Simulation summary

1. ruthenium (P63/mmc), ordered Os-for-Ru substitution (1 per 16 Ru sites), cell formula Ru15Os, SG P-6m2, charge 0, tensile axis [0001], other σij = 0: r²SCAN transverse strain (perpendicular to the load and to [2-1-10], at 10.4% tensile strain) -1.7 %, transverse strain (perpendicular to the load and to [2-1-10], at 10.9% tensile strain) -1.8 %, transverse strain (perpendicular to the load and to [2-1-10], at 12.5% tensile strain) -2.1 %, transverse strain (perpendicular to the load and to [2-1-10], at 15% tensile strain) -2.6 %